DFT results

WMoO6 (P2_1/c, #14) | DFT-r2SCAN | r2SCAN band gap without spin-orbit coupling 0.93 eV
Rb3CaMn2Cl9 (P-3m1, #164) | r2SCAN+U+rVV10 | calculated energy band gap 4.89 eV
Sc2NiIn2Sn4 (Cmmm, #65) | DFT-r2SCAN | magnitude of the Ni quadrupole coupling constant 2.18 MHz | position of the highest-frequency peak in the nickel NQR spectrum 1.11 MHz | electric field gradient Vzz at In 5.99 ×10²¹ V/m² | In-site field-gradient asymmetry parameter 0.34 | magnitude of the In quadrupole coupling constant 112 MHz | position of the highest-frequency peak in the indium NQR spectrum 18.5 MHz
NiFeTeO6 (P42nm) | r2SCAN+U | elastic stiffness constant C11 231 GPa | elastic stiffness constant C12 154 GPa | elastic stiffness constant C13 134 GPa | elastic stiffness constant C33 383 GPa | elastic stiffness constant C44 63.2 GPa | elastic stiffness constant C66 170 GPa
TaIrZn2 (Pmmn, #59) | DFT-r2SCAN | ⟨ε2^inter⟩ (800–2500 nm) 22
LaGd(PO4)2 (I-4m2, #119) | DFT-r2SCAN | Gd 4f orbital occupancy per atom 7.1 | occupied Gd 4f band center relative to the valence band maximum -2.52 eV | P 3p orbital occupancy per atom 1.0 | occupied P 3p band center relative to the valence band maximum -4.85 eV | O 2p orbital occupancy per atom 4.9 | occupied O 2p band center relative to the valence band maximum -2.42 eV
LiInSe2 (R-3m) | DFT-r2SCAN | effective mass of electrons 0.39 m₀
HfNiIrIn (F-43m) | DFT-r2SCAN | real part of the relative permittivity at 633 nm 3.8 | dielectric loss factor ε″ at 633 nm wavelength 13
YbOs2Al10 (Cmcm, #63) | DFT-r2SCAN | nearest-neighbour Os–Al distance 2.56 Å | closest Al–Al contact distance 2.61 Å | nearest-neighbour Yb–Al distance 3.15 Å
CaLaAg2 (Fm-3m, #225) | DFT-r2SCAN | real part of the relative permittivity at 633 nm -0.11 | dielectric loss factor ε″ at 633 nm wavelength 7.2
CoIn2Se4 (I-4) | r2SCAN+rVV10 | average Bader volume of Co 14.4 Å³ | average Bader volume of In 20.8 Å³ | average Bader volume of Se 32.3 Å³
YBO3 (P-1, #2) | r2SCAN+SOC | spin splitting of the valence band 0.00 meV | valence-band spin-splitting coefficient α 0.00 eV Å | energy separation of the spin-split conduction bands 0.00 meV | conduction band spin splitting parameter αc 0.00 eV Å
K2PaNpN4 (P2/m, #10) | DFT-r2SCAN | nearest-neighbour Np–N distance 2.12 Å | nearest-neighbour Pa–N distance 2.17 Å | nearest-neighbour K–N distance 2.95 Å
Sc2PtGa8 (P4/mmm, #123) | DFT-r2SCAN | incompressibility 93 GPa
LaWO4Br (C2/m) | DFT-r2SCAN | hole mass parallel to the c-axis 0.44 m₀
SrIn2Se2S2 (Cccm, #66) | r2SCAN+rVV10 | energy spacing of the two uppermost valence bands 0.00 eV
SrEuH2Br2 (P4mm, #99) | DFT-r2SCAN | magnitude of the Eu quadrupole coupling constant 120 MHz | position of the highest-frequency peak in the europium NQR spectrum 35.9 MHz | electric field gradient Vzz at H 0.019 ×10²¹ V/m² | H-site field-gradient asymmetry parameter 0.55 | magnitude of the H quadrupole coupling constant 0.0013 MHz | position of the highest-frequency peak in the hydrogen NQR spectrum 0.0012 MHz
PdAgAu2Sn6 (P2_1/c, #14) | DFT-r2SCAN | electronic density of states N(EF) with SO coupling 0.40 per eV per atom
SrLaIrO6 (P-31c, #163) | DFT-r2SCAN | O 2p orbital occupancy per atom 4.8 | centroid of the occupied O 2p PDOS (EF = 0) -2.71 eV
ThRuH3 (Cmcm, #63) | DFT-r2SCAN | electronic density of states N(EF) with SO coupling 0.14 per eV per atom
Y6Pt13Al4 (Im-3m, #229) | DFT-r2SCAN | DOS at the Fermi level 0.27 per eV per atom
SrGa2Bi2 (P2/m) | r2SCAN+rVV10 | calculated energy band gap 0.00 eV
Ti2Nb2VB6 (Cmmm, #65) | DFT-r2SCAN | R(450 nm) 46 % | R(550 nm) 47 % | R(633 nm) 51 % | R(650 nm) 51 %
MgZrTa (Cmme) | DFT-r2SCAN | magnitude of the Zr quadrupole coupling constant 26.6 MHz | position of the highest-frequency peak in the zirconium NQR spectrum 7.77 MHz | electric field gradient Vzz at Ta -14.2 ×10²¹ V/m² | Ta-site field-gradient asymmetry parameter 0.99 | magnitude of the Ta quadrupole coupling constant 1085 MHz | position of the highest-frequency peak in the tantalum NQR spectrum 208 MHz